r²SCAN run on Zr₃ON in R3̄, rhombohedral finished: net spin moment = 0.00 Bohr magnetons per atom
HSE06 run on Li₃Bi₅(PO₄)₆ in R3, rhombohedral finished: net spin moment = 0.00 Bohr magnetons per atom
r²SCAN run on YSn₃ in Amm2, orthorhombic finished: net spin moment = 0.00 Bohr magnetons per atom
r²SCAN run on La₆Ir₃Ga in Amm2, orthorhombic finished: net spin moment = 0.00 Bohr magnetons per atom
r²SCAN run on La3CO2 in Immm finished: net spin moment = 0.00 Bohr magnetons per atom
r²SCAN run on TmFe₂Al in Pmma, orthorhombic (remark: 4f moments left out; the magnetic order is undecided) finished: net spin moment = 1.06 Bohr magnetons per atom
HSE06+D3 run on Cu₂BeSiTe₄ in I4̄2m, tetragonal finished: net spin moment = 0.00 Bohr magnetons per atom
r²SCAN run on Nd₂Fe₄Co₁₃ in R3m, rhombohedral (remark: 4f moments left out) finished: net spin moment = 1.70 Bohr magnetons per atom
r²SCAN run on YAu₃Zn₂ in Pnma, orthorhombic finished: net spin moment = 0.00 Bohr magnetons per atom
r²SCAN run on Ag18MnN6Se5O18 in P1 (remark: the magnetic order is undecided) finished: net spin moment = 0.02 Bohr magnetons per atom
r2SCAN+D4 run on NbSe₃ in P2₁/m, monoclinic finished: net spin moment = 0.00 Bohr magnetons per atom
r²SCAN run on MoOsBe in Ima2 finished: net spin moment = 0.00 Bohr magnetons per atom
r2SCAN+rVV10 run on RbNd2AgS4 in Cmcm (remark: 4f moments left out) finished: net spin moment = 0.00 Bohr magnetons per atom
r²SCAN run on Mn₃Pd₅Sn₂ in R3̄m, rhombohedral finished: net spin moment = 0.00 Bohr magnetons per atom
r²SCAN run on TiCrAs in P6̄2m, hexagonal finished: net spin moment = 0.70 Bohr magnetons per atom
HSE06+D3 run on Bi3AsTe3 in P21/m finished: net spin moment = 0.00 Bohr magnetons per atom